Calculated properties

| Formula | Symmetry | Case | Theory | Remark | Net spin moment of the cell [μB] | Largest spin moment on one atom [μB] |
|---|---|---|---|---|---|---|
| InSc2YN4 | I-4m2 | titanium-on-scandium substitution (TiSc) (site 2 of 2), 25% Ti-doped | DFT (LDA) | doubtful | 0.000 | 0.000 |
| ZrHfCd2O6 | R3 | neutral cadmium vacancy defect (VCd) (site 1 of 2), 30-atom supercell | DFT-PBE | - | 1.982 | 0.377 |
| AgBiMo2O8 | I-4 | V substituting for Mo (site 1 of 2), 1 in 4 | DFT-PBE | - | 0.999 | 0.229 |
| Zn5HgSeTe5 | P3m1 | lithium-on-zinc substitution (LiZn) (site 2 of 5), site fraction 1/15 | DFT-r2SCAN | doubtful | 0.435 | 0.043 |
| Al4TeSeS2 | P3m1 | zinc-on-aluminum substitution (ZnAl) (site 3 of 4), site fraction 1/16 | r2SCAN+rVV10 | doubtful: the moment doesn't fit the electron count, so bands are partly filled on this k-mesh | 0.556 | 0.083 |
| AlGa2P3 | P3m1 | neutral phosphorus vacancy defect (VP) (site 4 of 6), 36-atom supercell | DFT-PBE | doubtful | 0.249 | 0.030 |
| ordered Ga0.25Al0.75N | P-43m | silicon-on-aluminum substitution (SiAl), site fraction 1/12 | DFT-PBEsol | doubtful: the moment doesn't fit the electron count, so bands are partly filled on this k-mesh | 0.703 | 0.018 |
| antifluorite K2O | - | nitrogen-on-oxygen substitution (NO), site fraction 1/8 | DFT-PBEsol | - | 1 | 0.841 |
| HfZrSi2O8 | I-4m2 | neutral Si vacancy (site 1 of 2), 36-atom cell | DFT-PBEsol | - | 3.999 | 0.706 |
| Zr3Si3N8 | R3 | oxygen-on-nitrogen substitution (ON) (next to 3 Zr), site fraction 1/16 | DFT-PBE | doubtful: the moment doesn't fit the electron count, so bands are partly filled on this k-mesh | 0.848 | 0.084 |
| CdInAlO4 | R3m | neutral Al vacancy, 28-atom cell | DFT-PBE | - | 3 | 0.319 |
| Fe2TeSO8F2 | C2 | magnesium-on-iron substitution (MgFe), site fraction 1/4 | DFT-PBE | - | 4 | 4.136 |
| ordered Zr0.5Ti0.5O2 | P2/c | vanadium-on-zirconium substitution, site fraction 1/6 | RPBE | - | 1 | 0.906 |
| Hf3ZrS8 | C2/m | neutral Hf vacancy (site 2 of 2), 24-atom cell | PBE+D3(BJ) | doubtful: the moment doesn't fit the electron count, so bands are partly filled on this k-mesh | 0.801 | 0.105 |
| Cd3Zn2S5 | Cm | neutral Zn vacancy (site 2 of 2), 30-atom cell | WC | doubtful: the moment doesn't fit the electron count, so bands are partly filled on this k-mesh | 1.094 | 0.227 |
| Al2GaB2N5 | R3m | silicon-on-boron substitution (SiB) (site 2 of 2), 25% Si-doped | DFT-HSE06 | doubtful | 0.440 | 0.065 |